First-principles data

compound  symmetry  system  theory  remark  result
ordered Cd0.5Hg0.5S  No. 33  (100) surface, slab thickness = 7.2 Å  TASK  -  computed band gap 2.1 eV
Sc2CoSiGe  C2/m  (010) surface, 7.9 Å film  r2SCAN+rVV10  -  density of states within about 0.2 eV of the Fermi level 0.847 states/eV per atom
ZnAs2  No. 98  neutral arsenic-on-zinc antisite, supercell size: 24 atoms  TPSS  -  computed gap between filled and empty levels 0.000 eV
NiMnF6  No. 148  (11-20) surface, slab thickness = 7.4 Å  HSE06 hybrid DFT  -  net magnetic moment 0.6 μB/atom
Zn2CdMgS4  No. 121  -  r2SCAN meta-GGA  -  lattice constant a 5.551 Å; lattice constant c 11.26 Å
Ca2RbCsH6  No. 225  -  r2SCAN-L  -  volume 19 Å³/atom
AmOBr  -  yttrium substituting for americium in a sheet, x_Y = 12.5%  PBEsol+U  doubtful  density of states within about 0.4 eV of the Fermi level 0.001 states/eV per atom
Sc5Sb4Se  Immm  (100) surface, 8.1 Å film  r2SCAN+SOC  -  work function 3.9 eV